Formula; Space group; Case; Method; Remark; Result; experimental value
Nb2VSi2; P4/mbm; -; SevenNet-0 (machine-learned potential); -; "shear modulus (VRH average) 44.12 GPa; Young's modulus (Voigt–Reuss–Hill average) 122.1 GPa; elastic stiffness c11 215.6 GPa; elastic stiffness c12 142.5 GPa; elastic stiffness c13 164.2 GPa; elastic stiffness c33 209.4 GPa"; -
ZrSn₂O₆; P3̄1m, No. 162; using the ZrGe₂O₆ cell parameters; DFT-r2SCAN; without LO-TO splitting; top zone-centre optical mode 902 1/cm; -
TaRu₃; Pm3̄m, No. 221; -; DFT-r2SCAN; -; "density of states N(E) averaged over approximately E_F ± 0.4 eV 1.067 states/eV per atom; highest Γ-point phonon frequency of the simulation cell 230.1 1/cm"; -
K₂YO₆I; Fm3̄m, No. 225; biaxially strained by +1% in the (001) plane; DFT (LDA); -; "E(ε) − E(0) 2.692 meV/atom; mean in-plane normal stress in the tension-positive convention 3.047 GPa"; -
Na₂InAlSe₂S₂; C2, No. 5; -; r²SCAN+SOC; -; cell volume per atom 26.2 Å³ per atom; -
BeZnTe₂; R3m, No. 160; -; DFT-r2SCAN; -; cell volume per atom 25.6 Å³ per atom; -
Ga₅N₂As₃; R3m, No. 160; at 12 GPa; DFT-PBEsol; -; cell volume per atom 16.0 Å³ per atom; -
NbMn; Pm3̄m, No. 221; -; DFT-HSE06; -; cell volume per atom 14.1 Å³ per atom; -
Cu₂GaBS₄; I4̄, No. 82; -; DFT-r2SCAN; -; lowest optical-branch frequency at the BZ center (negative for an imaginary mode) 89.07 1/cm; -
sodium aluminate; I4̄2d, No. 122; -; AK13; -; "mean high-frequency relative permittivity 2.285; polarization-averaged long-wavelength refractive index 1.512; signed birefringence (n_ε − n_ω) 0.015"; NaAlO2 (Pna21): refractive index 1.566 (at 589 nm)
HfGaAl; Pmma, No. 51; -; HISS; -; cell volume per atom 17.2 Å³ per atom; -
Ga2AlBAs4; P-42m; -; DFT-PBEsol; without LO-TO splitting; top zone-centre optical mode 529 1/cm; -
RbTaSe2; P-6m2; -; DFT-PBEsol; doubtful; static dielectric constant κ 14.3; -
In3Ga2B2N7; R3m; -; DFT-r2SCAN; doubtful: two programs disagree under PBEsol; formation energy per atom -0.09 eV/atom; -
Sr₂Ir₂GaSi; P4mm, No. 99; using the Sr₂Ir₂GaGe cell parameters; DFT-r2SCAN; -; "mean NN distance 2.698 angstrom; mean distance d_avg of the 4 nearest atoms from the Si site 2.412 angstrom"; -
ordered Cd₀.₆Zn₀.₄Te; R3m, No. 160; -; DFT-PBEsol; without LO-TO splitting; top zone-centre optical mode 186 1/cm; -
Co₂Al₃; I4/mmm, No. 139; -; DFT-PBEsol; -; lowest optical-branch frequency at the BZ center (negative for an imaginary mode) 180.8 1/cm; -
BaYAgSTe₂; Cmcm, No. 63; -; DFT-PBEsol; -; bulk elastic modulus 48 GPa; -
SrMgCuZn; R3m, No. 160; -; r²SCAN+SOC; -; "density of states N(E) averaged over approximately E_F ± 0.2 eV 0.489 states/eV per atom; mean magnitude of the group velocity on the Fermi surface 6.601 10⁵ m/s"; -
HgZnSe2; Cm; at 1 GPa; PET-MAD-S 1.6 (machine-learned potential); without LO-TO splitting; top zone-centre optical mode 219 1/cm; -
Ti2Au3Ag; P4mm; -; PET-OMat-S (machine-learned potential); -; lowest optical-branch frequency at the BZ center (negative for an imaginary mode) 63.39 1/cm; -
Ba2Lu2O5; P4/mmm; -; r²SCAN+D4; -; "lowest optical-branch frequency at the BZ center (negative for an imaginary mode) 10.52 1/cm; mean high-frequency relative permittivity 4.026; polarization-averaged long-wavelength refractive index 2.006; signed birefringence (n_ε − n_ω) 0.034"; -
Ba2AuN; R-3m; on the lattice of Sr2AuN; DFT-PBEsol; doubtful: the gap is so narrow that the bands may be crossed or inverted; calculated E_gap 0.11 eV; -
SrCu₂SiS₃Se; P1, No. 1; +1.6% (001) biaxial strain, out-of-plane dimension fixed; M08-HX; -; calculated E_gap 4.93 eV; -